Simulation summary

At the AM05 level, a slab model of the (110) surface of InP (~10 Å thick) shows an electron affinity (EA) of 4.1 eV.